## Nb5TiB3 (R3, rhombohedral)
HSE06 results
density of states within about 0.2 eV of the Fermi level: 0.474 states/eV per atom

## V2TiN (P4/nmm, tetragonal)
OFR2 results
density of states within about 0.2 eV of the Fermi level: 0.742 states/eV per atom

## ZnHgCsSe2 (Cmme, orthorhombic)
vdW-DF3-opt1 results
density of states within about 0.2 eV of the Fermi level: 0.655 states/eV per atom

## NbHf3C2N2 (R3m, rhombohedral)
r2SCAN+D3(BJ)+SOC results
density of states within about 0.2 eV of the Fermi level: 0.271 states/eV per atom

## ZrCoGa2 (Cmcm)
LDA results
density of states within about 0.2 eV of the Fermi level: 0.523 states/eV per atom

## MgSnSe2 (P4/mmm), on the lattice of MgPbSe2
LDA results
density of states within about 0.2 eV of the Fermi level: 0.092 states/eV per atom

## SnMoSe4 (Cm), at 2 GPa
rev-vdW-DF2 results
density of states within about 0.2 eV of the Fermi level: 0.416 states/eV per atom

## AgTiF6 (Fm-3m, cubic), lattice parameters set to HfAgF6 values
PBEsol results
density of states within about 0.2 eV of the Fermi level: 0.695 states/eV per atom

## TaZr2S5Te (Cm, monoclinic), -0.5% (001) biaxial strain
vdW-DF2 results
remark: doubtful
density of states within about 0.2 eV of the Fermi level: 0.438 states/eV per atom

## Al3Nb4 (I4/mmm, tetragonal)
r2SCAN results
density of states within about 0.2 eV of the Fermi level: 0.844 states/eV per atom

## Ni2LaGe (Cmcm, orthorhombic)
HSEsol results
density of states within about 0.2 eV of the Fermi level: 0.545 states/eV per atom

## Zr2Co3Ni (R-3m), -0.75% biaxial strain in the (10-10) plane
HSE06 results
density of states within about 0.2 eV of the Fermi level: 0.796 states/eV per atom
energy relative to the unstrained cell: 1.329 meV/atom
mean in-plane stress, positive in tension: -2.380 GPa

## CoIrLaCa (Amm2, orthorhombic)
PBEsol results
density of states within about 0.2 eV of the Fermi level: 0.760 states/eV per atom
mean Fermi velocity: 2.388 10⁵ m/s
spin polarisation near the Fermi level: -31.09 %
largest spin moment on one atom: 0.633 μB

## V3Mn4Ga (Pmmm)
PBEsol results
density of states within about 0.2 eV of the Fermi level: 0.625 states/eV per atom
spin polarisation near the Fermi level: -61.69 %
largest spin moment on one atom: 0.895 μB
magnetocrystalline anisotropy (positive for an easy axis): -0.002 meV/atom
magnetocrystalline anisotropy per volume (positive for an easy axis): -0.023 MJ/m³
orbital moment of the most magnetic element: 0.019 μB

## CrZr4S4 (I4/m, tetragonal)
r2SCAN results
density of states within about 0.2 eV of the Fermi level: 0.356 states/eV per atom

## Al4Cu2Ni (Cmmm, orthorhombic), lattice parameters set to IrCu2Al4 values
HSEsol results
density of states within about 0.2 eV of the Fermi level: 0.164 states/eV per atom
Poisson's ratio (Hill average): 0.204
longitudinal speed of sound in a polycrystal: 6.573 km/s
transverse speed of sound in a polycrystal: 4.007 km/s
elastic Debye temperature: 544.7 K

## rock-salt InAs (Fm-3m, cubic)
HSE06 results
density of states within about 0.2 eV of the Fermi level: 0.461 states/eV per atom
mean Fermi velocity: 9.643 10⁵ m/s

## PtNbHfS6 (P3m1, trigonal), -4.5% (0001) biaxial strain
LDA results
density of states within about 0.2 eV of the Fermi level: 0.265 states/eV per atom

## WCu5Si4 (P4/mmm, tetragonal)
TM results
remark: doubtful
density of states within about 0.2 eV of the Fermi level: 0.466 states/eV per atom

## 1T-HfTe2 (P-3m1), +0.8% uniaxial strain along [11-20]
OFR2 results
density of states within about 0.2 eV of the Fermi level: 0.194 states/eV per atom
mean Fermi velocity: 3.558 10⁵ m/s

## Ni2SrP2 (I4/mmm, tetragonal), +1.2% (110) biaxial strain
r2SCAN results
density of states within about 0.2 eV of the Fermi level: 0.603 states/eV per atom
energy relative to the unstrained cell: 1.531 meV/atom
mean in-plane stress, positive in tension: 1.287 GPa

## AlNiIrMn (Pmmm, orthorhombic)
WC results
density of states within about 0.2 eV of the Fermi level: 0.430 states/eV per atom
mean Fermi velocity: 4.155 10⁵ m/s
spin polarisation near the Fermi level: 10.25 %
largest spin moment on one atom: 3.305 μB

## NiS2 (Pnnm, orthorhombic)
LDA results
density of states within about 0.2 eV of the Fermi level: 0.752 states/eV per atom

## GaCuU (P63/mmc, hexagonal)
PBEsol+SOC results
density of states within about 0.2 eV of the Fermi level: 1.460 states/eV per atom
largest spin moment on one atom: 2.056 μB
largest orbital moment on one atom, in size: 0.867 μB

## CuLaO3 (R-3c, rhombohedral)
vdW-DF-cx results
density of states within about 0.2 eV of the Fermi level: 0.281 states/eV per atom

## PdLa (Pnma, orthorhombic)
BEEF-vdW results
density of states within about 0.2 eV of the Fermi level: 0.777 states/eV per atom

## Ir2TaMg (Fm-3m, cubic)
PBEsol results
density of states within about 0.2 eV of the Fermi level: 0.920 states/eV per atom
mean Fermi velocity: 3.158 10⁵ m/s

## WRh2Al (P4/mmm), -2% biaxial strain in the (100) plane
mTASK results
density of states within about 0.2 eV of the Fermi level: 0.242 states/eV per atom
mean Fermi velocity: 7.455 10⁵ m/s

## Hg2YbP2 (P-3m1, trigonal)
mBEEF results
remark: doubtful
density of states within about 0.2 eV of the Fermi level: 0.025 states/eV per atom

## Rb2N2F (C2/m, monoclinic), applied [001]–[010] shear of +2.4%
SG4 results
density of states within about 0.2 eV of the Fermi level: 0.497 states/eV per atom

## Al5Ir3Pt2 (P4/mmm, tetragonal)
r2SCAN results
density of states within about 0.2 eV of the Fermi level: 0.206 states/eV per atom

## trigonal BaSi2 (P-3m1, trigonal), ε_[11-20] = -1.6%, uniaxial
vdW-DF3-opt1 results
density of states within about 0.2 eV of the Fermi level: 0.321 states/eV per atom
mean Fermi velocity: 5.645 10⁵ m/s